surface reaction C₂H₂(a) → CHC(a) + H(a) on the Al termination of θ-CuAl₂(001) in the presence of preadsorbed O (13.7 atoms per nm²), simulation cell of 1.46 nm² in the surface plane
functional: r2SCAN+rVV10//rev-vdW-DF2
remark: not checked against measurements; the surface itself rearranges; the layer rearranges into a lower form than its reference; an adsorbed state may be short-lived; the layer has a lower arrangement that the search missed; may include a further rebuilding of the surface
reaction energy (each species adsorbed separately): 0.12 eV

TiCl4 adsorbed on Ge(100)-(2×1), with one Cl on each dimer atom, coverage 0.78 per nm², intact
functional: r2SCAN+rVV10
shortest nonbonded distance from adsorbate Ti to surface Cl: 3.76 Å
largest change in Ti-Cl bond length on adsorption: 0.005 Å

Pt(MeCp)Me3 adsorbed on hydroxylated wurtzite ZnO(10-10), with 3.0 terminal OH, 3.0 bridging OH and 3.0 H2O per nm², molecular adsorption, coverage 0.75 nm⁻²
functional: r2SCAN+rVV10
net Bader charge on the adsorbate: 0.01 e
vacuum level shift on adsorption: -0.21 eV

Al₃Ti (space group I4/mmm), randomly distributed substitutional Ti on Al sites, tetragonal D022, Al-site defect fraction 16%, equivalent to 12.0 in every 100 lattice sites
functional: PBEsol
root-mean-square displacement of the atoms from their lattice sites: 0.06 Å
largest principal strain against the perfect crystal at equal volume (in any cell, uncertain by up to 2 points): 2.3 %

HfO₂ (space group P2₁/c), baddeleyite lattice, a < b < c, β = 100°, 1D strain perpendicular to the (100) planes, laterally clamped
functional: r²SCAN
remark: not checked against measurements; approximate; only a few wavevectors were tested
true stress at the first instability (an elastic one): 32.2 GPa
engineering tensile strain at the first instability: 10.3 %

gaseous SiH(vinyl), name: hydrido(vinyl)silicon
functional: ωB97M-V//ωB97X-D3(BJ)
Si 3p share of the extra electron's orbital in the relaxed anion: 77 %
C 2p share of the extra electron's orbital in the relaxed anion: 22 %
root-mean-square radius of the extra electron's orbital in the relaxed anion: 2.2 Å

clean ruthenium (0001) surface, reaction [C2H5O]* + RuCp2 → C5H5* + [C2H5O]Ru(C5H5) (RuCp2 = bis(cyclopentadienyl)ruthenium) at a full inhibitor layer of ethanol (bound by EtOH → C2H5O* + ½ H2; 5.7 per nm²), 1.57 nm² surface unit cell, gas-phase pressure of 10 Pa
functional: transition-state theory on optB88-vdW//r2SCAN+rVV10
remark: not checked against measurements; a lower path may exist; from a constrained structure, not a true saddle; with estimated vibrations
log10 of the net rate per site in s⁻¹, ignoring competing reactions (150 °C): -34.1
log10 of the net rate per site in s⁻¹, ignoring competing reactions (250 °C): -27.7
log10 of the net rate per site in s⁻¹, ignoring competing reactions (350 °C): -23.3

amorphous In-Ga-Zn oxide (In:Ga:Zn = 1:3:2), Ga atom (bonded to 5 O; to 4 O without the defect; 3.39 Å from the defect) at interstitial H (charge -1; as a hydroxyl; nearest metals Zn at 2.6 Å, Ga at 2.6 Å, Ga at 2.7 Å, In at 3.3 Å and In at 3.3 Å)
functional: r²SCAN
remark: not checked against measurements; a learned potential made the glass; metals trap two of the electrons, and in HSE06 such forms are almost never as stable as charge +1; without the cell's charged background, about 0.2 eV higher per unit of positive charge; with the core hole its sign may differ
initial-state Ga 1s binding-energy shift (relative to its element's mean in the defect-free film): -0.05 eV
initial-state Ga 1s binding-energy shift (relative to the same atom without the defect): -0.34 eV

hexagonal InN, point defect Oᵢ
functional: HSE06
remark: a lower state may be missing; a further charge may be stable; this method missed its lab check
lowest stable charge: 0.00 e

gas-phase fragmentation [InCl₃(CO)]⁺ → [InCl₃]⁺ + CO
functional: ωB97M-V//ωB97X-D3(BJ)
remark: not checked against measurements
dissociation energy at 0 K: 0.72 eV

clean, distorted cubic TaN(100) surface, surface Ta atom (bonded to H and 5 N; 0.5 Å below the adsorbate-free surface's top heavy atom; one of 3 alike) beside reacted trisilylamine (split into SiH2 (on N and Ta), 3 × H (on Ta) and H4NSi2 (on N and Ta)), surface coverage 0.65 nm⁻²
functional: PBEsol ΔSCF on r2SCAN+rVV10 geometries
remark: its lab check passed, but had no case like this; the thin slab distorts; the surface is metastable, as it has a lower form; the slab is probably too thin, so it may be 0.4 eV off; other products may be lower
core-level Ta 4f7/2 binding-energy shift (relative to the substrate's own line): -0.46 eV

regular Al-O bond near the interface of Al2O3 on cation-terminated In0.5Ga0.5As(001), 1.3 Å into the amorphous Al2O3 from interface 1, the upper cation-terminated (001) face of In0.5Ga0.5As against Al2O3, total charge 0, reaction: among the atoms of Al-O + H2, a step that breaks Ga-O, O-Al, O-Al and H-H and forms Ga-H, In-O and O-H
functional: r²SCAN
remark: one path at one site in one model; a more direct path may be much lower; the start differs between HSE06 and r2SCAN; only H's modes are counted, with one too many at the saddle; not checked against measurements
zero-point correction to the forward barrier (with hydrogen): 0.105 eV
zero-point correction to the forward barrier (with deuterium): 0.074 eV
zero-point correction to the reverse barrier (with hydrogen): -0.014 eV
zero-point correction to the reverse barrier (with deuterium): -0.010 eV
zero-point correction to the reaction energy (with hydrogen): 0.119 eV
zero-point correction to the reaction energy (with deuterium): 0.084 eV

single Cl-for-Mo substitution 2.4 Å under the terminating Si plane of Mo₃Si(110)
functional: rev-vdW-DF2
remark: this method missed its lab check on pure metals; metastable, as a structure with a displaced host atom lies over 1 eV lower
substitution energy (Cl taken from gaseous HCl minus ½ H2, Mo returned to solid Mo): 4.25 eV
segregation energy (from the like site 4.1 Å deep, negative if this site is favored): 0.15 eV

C-type Y₂O₃, (F_{O} + V_{Y}) complex, charge q = -2, host site Y (CN 6, d(Y–O) = 2.28 Å)
functional: r²SCAN
remark: such values missed their lab check
initial-state O 1s binding-energy shift from the perfect crystal (one atom 2.6 Å from the defect's centre): -1.13 eV
initial-state O 1s binding-energy shift from the perfect crystal (one atom 2.7 Å from the defect's centre): -1.14 eV
initial-state O 1s binding-energy shift from the perfect crystal (mean over 2 atoms 3.1 Å from the defect's centre): -1.25 eV
initial-state O 1s binding-energy shift from the perfect crystal (one atom 3.4 Å from the defect's centre, the lower in value of 2 sorts there): -0.40 eV
initial-state O 1s binding-energy shift from the perfect crystal (one atom 3.4 Å from the defect's centre, the higher in value of 2 sorts there): -0.32 eV
initial-state O 1s binding-energy shift from the perfect crystal (one atom 3.7 Å from the defect's centre, the lower in value of 2 sorts there): -0.51 eV

Si₃H₈* dissociation to SiH₃SiH₂SiH₂* + H* over Cl-precovered (10.3 nm⁻²), Si-terminated C54-TiSi₂(111), simulation cell of 1.36 nm² in the surface plane
functional: harmonic transition-state theory on RPBE//rev-vdW-DF2
remark: the layer has a lower arrangement that the search missed; the surface itself rearranges; counts from the reactant's rearranged layer; the top may be too high, as its layer is in a higher form than the reactant's; may include a further rebuilding of the surface
log10 of the reaction probability per collision from the gas (300 °C, if the layer doesn't block it): -31.6

gaseous indium tribromide (InBr3), In atom (bonded to 3 Br), free gas-phase molecule
functional: PBEsol ΔSCF on r2SCAN+rVV10 geometries
remark: its lab check passed, but lacked some of these elements; its calibration, in a metal, may not carry over
core-level In 3d5/2 binding energy (from the vacuum level, calibrated to one measured line): 452.78 eV

one Ni atom on free-standing pristine monolayer 1T-TiS2, where it lands
functional: r2SCAN+rVV10
Bader charge of Ni: 0.35 e
Hirshfeld moment of Ni: 0.00 μB
net spin moment: 0 μB
shortest Ni-S distance: 2.10 Å
shortest Ni-Ti distance: 2.68 Å

Ni₃Si (space group Pm3̄m), point defect Siᵢ
functional: RPBE
remark: the same calculation in r2SCAN missed its lab check on diffusion in compounds; its lowest form is Si on Ni's site plus Ni interstitial; uses lower magnetic states in which it wasn't relaxed
migration barrier: 0.27 eV
activation energy of diffusion, formation plus migration (stoichiometric crystal at 300 °C): 3.85 eV
saddle-point energy relative to the unreconstructed defect: 0.14 eV

Y₃Rh₃Ga₈ (space group Immm), relaxed using the r2SCAN functional, a the shortest axis and c the longest
functional: HSE06
ballistic conductance per area (across the (111) plane): 0.397 ×10¹⁵ S/m²

rhombohedral LaAlO3 (space group R-3c), F on O's site, charge +1, atom: Al with 5 O at 1.82 to 1.88 Å and 1 F at 2.02 Å, 2.0 Å from the defect
functional: r2SCAN ΔSCF
remark: such values missed their lab check, which had only other elements
core-level Al 2p binding-energy shift (relative to the perfect crystal): 0.41 eV
initial-state part of the Al 2p shift (relative to the perfect crystal): 0.37 eV
final-state (screening) part of the Al 2p shift (relative to the perfect crystal): 0.04 eV

amorphous InGaZnO4 (cooled at 3 K/ps), O atom (neighbours Ga at 1.90 Å (which has 4 O), Ga at 1.90 Å (4 O), Ga at 1.98 Å (4 O)), defect-free, quenched sample 3, 1 eV broadening, energy scale calibrated to ZnO's measured peak
functional: LAK with a full core hole on r2SCAN geometries
remark: such values missed their lab check; a learned potential made the glass
onset of the O K-edge absorption (where the cross-section reaches 0.25 Mb): 532.72 eV
centroid of the O K-edge absorption (over 528 to 548 eV): 538.50 eV
peak energy of the O K-edge absorption (1st of 2 peaks): 535.0 eV
peak energy of the O K-edge absorption (2nd of 2 peaks): 536.6 eV

C (space group Fd3̄m), (Si_{C} + Hᵢ) complex, charge +1, C1 symmetry, local vibrational mode: the 2nd highest of 2
functional: r²SCAN
share of the mode's kinetic energy (on the defect's H): 0.61
share of the mode's kinetic energy (on a C 1.12 Å from the defect's H): 0.17
share of the mode's kinetic energy (on a C 1.14 Å from the defect's H): 0.17
angle of the motion from a ⟨110⟩ direction (for the defect's H): 12 degrees

clean copper (111) surface, reaction Hf(OtBu)4 → C16H35HfO4* + H* (by C-H scission; Hf(OtBu)4 = tetrakis(tert-butoxo)hafnium) at a full inhibitor layer of 3-hexyne (bound by hexyne → C6H9* + ½ H2; 2.7 per nm²), lateral cell area: 1.48 nm²
functional: r2SCAN+rVV10
remark: not checked against measurements; the inhibitors move aside, over an unknown barrier
transition-state energy (relative to the separated reactants): 1.53 eV
activation barrier (from the adsorbed state): 2.58 eV
shift of the transition-state energy by the inhibitor (inhibited less uninhibited surface, each at its best site): 1.87 eV
reaction energy (from the separated reactants to the adsorbed products): 0.57 eV

the gas-phase dissociation CF3CH2CH3 → CF3 + C2H5, parent molecule: 1,1,1-trifluoropropane
functional: CCSD(T)//ωB97X-D3(BJ)
remark: not checked against measurements
bond dissociation energy at 0 K: 4.35 eV